Calculated properties

- hydrogenated amorphous silicon carbide (SiC:H) with 42% H (modelled as Si40C44H60), reaction Si-CH3 + H2S → Si-SH + CH4 of one molecule with one Si-CH3 bond, lowest found in a search over such bonds: r2SCAN on r2SCAN+rVV10 geometries (remark: the same calculation in r2SCAN+rVV10 missed its lab check on reaction energies; the glass is a bond-switching model) reaction energy E_rxn (w.r.t. the isolated molecule and bare glass, by-product outgassed, negative if downhill) -0.92 eV
- splitting of surface-bound CH3N(CH2)CHC(CH2)O into surface-bound CH3N(CH)CHC(CH2)O and one hydrogen adatom on the nickel/silicon-terminated (010) face of NiSi (b the shortest axis, c the longest): RPBE//rev-vdW-DF2 (remark: not checked against measurements) reaction energy relative to isolated adsorbed species, without coadsorbate interactions 0.29 eV
- N2H4* → 2 NH2* on Cp-precovered Ir(211) (1.6 Cp/nm²), slab cell with a surface area of 1.82 nm²: r2SCAN+rVV10//rev-vdW-DF2 (remark: not checked against measurements) reaction energy relative to isolated adsorbed species, without coadsorbate interactions -2.63 eV
- the reaction PtO(MeCp)* → PtO* + (MeCp)* on Pt(111): rev-vdW-DF2 (remark: this method puts whole depositions too far uphill; an adsorbate's ring lies on the surface, and has nearly left its metal) reaction energy relative to isolated adsorbed species, without coadsorbate interactions -0.24 eV